Simulation summary

DFT-PBEsol gives a 4-atom Sn cluster on monolayer MoSe2 (lowest form found, unreacted with the surface) (remark: the same calculation in r2SCAN+rVV10 missed its lab check; a much lower form may have been missed; the heaped form may be barely stable, or a saddle; the flat form isn't level) a binding energy per atom relative to isolated adatoms (positive = bound) of 1.53 eV, a reaction energy for cluster(N) → cluster(N−1) + isolated adatom, all adsorbed of 2.23 eV and a splitting energy into 2-atom + 2-atom adsorbed clusters of 2.33 eV.

HSE06 on r2SCAN+rVV10 geometries gives lanthanum-doped ZrO2, antipolar orthorhombic phase (Pbca), 6.25% of cation sites doped, 1.56% of oxygen sites vacant as compensation (lattice-matched to the polar phase's (111) plane under 0% biaxial strain, own minimum-energy orientation, cation disorder from a single Zr30La2O63 SQS) (remark: not checked against measurements) a relative energy (polar Pca2_1 film = 0) of -0.2 meV per formula unit.

PBEsol on HSE06 geometries predicts that the (Hf_Si–Si_N) defect complex in β-Si3N4 in P63/m (charge 0, spin 1/2, on the N site with 3 Si at a mean 1.74 Å, about C1 symmetry, nucleus: Hf with 4 N at 2.02 to 2.83 Å, part of the defect, 2.68 Å from the atom with the most spin) (remark: the isotropic part lacks core polarization) has an isotropic component of the ¹⁷⁷Hf hyperfine tensor of 0.07 MHz and a dipolar ¹⁷⁷Hf hyperfine coupling constant T (A∥ = a_iso + 2T) of 12.2 MHz.

HSE06 on r2SCAN geometries predicts that an O atom (bonded to 3 In and 1 Zn at 2.00 to 2.27 Å) in amorphous oxide of In and Zn in the atomic ratio 5:1 (defect-free, melt-quenched sample 4) (remark: such values missed their lab check; a learned potential made the glass) has an electric quadrupole coupling constant C_Q of the O-17 nucleus of 3.53 MHz.

ωB97X-D3(BJ) predicts that the transition state of the gas-phase ligand exchange BBr2CH3 + Al(CH3)3 → BBr(CH3)2 + Al(CH3)2Br (singlet path) has an absolute value of the imaginary frequency of 237 cm⁻¹ and a sum of Hirshfeld charges on the atoms of the first reactant of 0.14 e.

DFT (r2SCAN) predicts that an additional O atom in a-W36Si14N50 (in one cell, at the most stable site, with nearby atoms Si 1.67, W 2.20, W 2.51, W 2.58 Å away, without zero-point energy) (remark: not checked against measurements; a learned potential made the glass) has a dissolution energy per atom from gaseous triplet O2 at the most stable site of -4.46 eV.

HSE06+D3(BJ) predicts that W on Hf's site near the interface of amorphous HfO2 on monolayer WS2 (2.8 Å into the amorphous HfO2 from interface 1, at a site bonded to 6 O) (remark: one site in one model) has a net spin moment, q = 0 of 0.00 μ_B, a minimum bond length at the W atom (W–O bond), charge state 0 of 1.775 Å and an IAO charge of the W atom, charge state 0 of 1.54 e.

binary-encounter-Bethe (BEB) theory on G0W0 levels//ωB97X-D3(BJ) gives gaseous Ru(PF3)4 (name: tetrakis(trifluorophosphine)ruthenium) (remark: not checked against measurements) an electron-impact total ionization cross section (TICS) at 70 eV of 27.8 Å², an electron-impact total ionization cross section (TICS) at 100 eV of 29.3 Å², an electron-impact total ionization cross section (TICS) at 200 eV of 26.1 Å², an electron-impact total ionization cross section (TICS) at 500 eV of 17.0 Å² and an electron-impact total ionization cross section (TICS) at 1000 eV of 10.7 Å².

DFT (r2SCAN) predicts that an O atom (bonded to 2 In and 1 Zn; 3.94 Å from the defect) at an O vacancy (charge +2; the missing O was bonded to 4 Zn; nearest metals Zn at 2.3 Å, Zn at 2.4 Å, Zn at 2.4 Å, Zn at 3.3 Å and Zn at 3.4 Å) in am-InGaZnO4 (remark: such values missed their lab check; a learned potential made the glass) has an electric quadrupole coupling constant C_Q of the O-17 nucleus of 2.46 MHz and an EFG asymmetry parameter η of 0.04.

DFT (r2SCAN) predicts that an O atom (neighbours Ga at 1.88 Å (which has 4 O), Ga at 1.95 Å (5 O), Ga at 1.96 Å (4 O); 3.83 Å from the defect) at an O vacancy holding one H (charge +1; as H on metal; the missing O was bonded to 2 Ga and 1 Zn; nearest metals Ga at 1.7 Å, Ga at 2.2 Å, Zn at 2.7 Å, Ga at 2.9 Å and Ga at 3.5 Å) in a-In–Ga–Zn–O with cation ratio In:Ga:Zn = 1:4:1 (remark: such values missed their lab check; a learned potential made the glass) has an electric quadrupole coupling constant C_Q of the O-17 nucleus of 5.32 MHz and an EFG asymmetry parameter η of 0.39.

DFT-PBEsol gives the band of the C-C stretch of CH bonded to two C and Hf (mixed with the bend of CH bonded to two C and Hf; C-C stretch of CH3 bonded to C; the highest in wavenumber of 3 such; 2 modes per cell) at the reacting site after the step O-H* + Hf(MeCp)2Me(OMe) → O-Hf(MeCp)2Me* + MeOH on hydroxylated (101) face of α-cristobalite SiO2 with 4.9 OH nm⁻² present as single silanols (supercell cross-section 1.6 nm²) (remark: such values missed their lab check in r2SCAN+rVV10; the product may have lower forms) an intensity-weighted mean harmonic frequency of 1493 cm⁻¹.

r2SCAN on r2SCAN+rVV10 geometries predicts that a Mo atom (in ClMoO2; bonded to 2 O and Cl, and to C of the surface) of the adsorbed product of the step C-H* + MoO2Cl2 → C-MoO2Cl* + HCl on diamond(111) slab whose top C atoms each bear a single H (surface coverage 1.14 nm⁻²) (remark: the product may have lower forms) has a Bader charge on Mo in the ground state of 2.29 e.

hybrid DFT (HSE06) predicts that the (Ga_As–N_As) defect complex in GaAs (most stable configuration of each charge state) has a lowest eigenvalue of the elastic dipole tensor in charge state -1, with the Fermi level at the VBM (positive for lattice expansion) of -13.8 eV, a P_2 (principal elastic dipole components ordered P_1 ≤ P_2 ≤ P_3, positive = expansive), q = -1, E_F = E_VBM of -10.7 eV and a largest principal value of the elastic dipole tensor in charge state -1 with the Fermi level at the VBM (positive for lattice expansion) of -9.7 eV.

r2SCAN+rVV10 predicts that the reaction Si-C + HBr → Si-Br + H-C of one molecule with one Si-C bond in hybrid organosilica glass (SiCOH) with CH2 substituted for one in four bridging oxygens (simulation cell Si32C16O48H32) (once the molecule has reacted with one 1.84 Å bond taken as typical, where the attacked silicon was bonded to 3 O and 1 C and the departing carbon to 2 H and 2 Si, making angles of 110°, 110° and 110° with the bond) (remark: the glass is a bond-switching model) has a partial charge of the attacked silicon from Bader analysis of 3.13 e, a Bader charge of the leaving carbon of -0.73 e, a Bader charge on the Br atom of the molecule of -0.70 e and a Bader charge of the transferred hydrogen of 0.02 e.

DFT (r2SCAN) gives oxygen vacancy (V_O) close to the interface between amorphous La2O3 and amorphous HfO2 (distance to interface 2 = 1.2 Å, in a-HfO2, nearest neighbors 3 × Hf, 1 × La) (remark: one site in one model; a lower structure may be missing; the same calculation in HSE06 missed its lab check) an effective U for charge state +1 of -0.16 eV.

r2SCAN+rVV10 gives adsorbed O2 on bare Nb(110) (coverage 0.81 per nm², reacted: split into 2 × O (on Nb), 1 O-O bond opened) (remark: this method missed its lab check) a reactive adsorption energy from the gas (negative if exothermic) of -10.28 eV.

DFT (r2SCAN) predicts that diffusion of the pair of substitutional Ru and a vacancy on Al sites in bulk Al3Sc (remark: this method missed its lab check) has an activation energy for migration of 2.03 eV.

DD-PBE0 on HSE06 geometries predicts that the (Si_Al–Zn_Al) defect complex in corundum (Al2O3) (q = +1, S = 1/2, approximately C1 symmetry) has a total aluminum spin population of -0.02 electrons, a total oxygen spin population of 0.88 electrons, a total silicon spin population of 0.00 electrons and a total zinc spin population of 0.13 electrons.

ωB97M-V//r2SCAN+rVV10 gives the ligand transfer O* + SO2Cl2 → O-SO2Cl* + Cl*, which hands Cl to a top Sc atom (originally bonded to 5 O) on bare bixbyite-type Sc2O3(111) (1.67 nm^2 surface supercell) (remark: not checked against measurements) an initial-state adsorption energy E_ads (negative values indicate binding) of -1.03 eV.

DFT (r2SCAN) gives a Ga atom (bonded to 4 O; 3.60 Å from the defect) at an O vacancy (charge 0; the missing O was bonded to 3 Ga; nearest metals Ga at 1.4 Å, Ga at 1.6 Å, Ga at 2.3 Å, Ga at 3.1 Å and Ga at 3.6 Å) in am-Ga2O3 (remark: not checked against measurements; a learned potential made the glass; with the core hole its sign may differ) a Ga 1s binding energy shift without final-state effects, relative to the Ga average in the defect-free film of 0.15 eV and a Ga 1s BE shift (initial state only, same atom, defective minus pristine) of 0.00 eV.

PBEsol ΔSCF on r2SCAN+rVV10 geometries gives a Si atom (in SiH3; bonded to 3 H, and to N of the surface) of the adsorbed product of the step N-H* + SiH3(NiPr2) → N-SiH3* + HNiPr2 on (111) surface of TiN with a full NH overlayer where the next nitrogen layer would lie (surface coverage 1.08 nm⁻²) (remark: its lab check passed, but had no case like this; an idealized termination; the product may have lower forms; the hole is probably overscreened in this small cell) a Si 2p3/2 core-level binding energy relative to E_F (calibrated against one experimental peak) of 100.94 eV.

rev-vdW-DF2//r2SCAN+rVV10 gives the reaction HF(g) → HF(surface, split or whole) on fluorinated monoclinic HfO2(001) carrying 7.6 μ-F per nm², after 1.9 HF per nm² have adsorbed (1.05 nm^2 surface supercell) (remark: not checked against measurements; the starting surface has a lower form) a mean differential reaction energy over the range from zero to this coverage of -1.55 eV and an average reaction energy from 0.9 per nm² to this coverage of -1.67 eV.

HISS predicts that a Ge dangling bond with mixed back-bonding (two Si, one Ge) near SiO2-covered relaxed Si0.25Ge0.75(001) (0.9 Å into the Si0.25Ge0.75 from interface 1, total charge -1, reaction: Ge-H + H in a bond of the channel → bare Ge + H2) (remark: one path at one site in one model; the bonds that change differ from those named; the same calculation in HSE06 missed its lab check) has an energy of the initial state relative to the neutral dangling bond alone, H2 in the gas and an electron at the conduction edge of Si0.25Ge0.75 of -0.26 eV, an energy of the transition state relative to the neutral dangling bond alone, H2 in the gas and an electron at the conduction edge of Si0.25Ge0.75 of 0.32 eV and an energy of the final state relative to the neutral dangling bond alone, H2 in the gas and an electron at the conduction edge of Si0.25Ge0.75 of -0.60 eV.

r2SCAN on HSE06 geometries predicts that the (Li_Al–Si_Al) defect complex in AlN (charge 0, spin 1/2, about C1 symmetry, nucleus: N with 4 Al at 1.89 to 1.90 Å, 2.88 Å from the atom with the most spin) (remark: in a test radical the isotropic part was over 25% off the all-electron value) has a ¹⁴N Fermi contact hyperfine constant of 4.45 MHz and a dipolar hyperfine coupling T of ¹⁴N (A∥ = A_iso + 2T) of 2.61 MHz.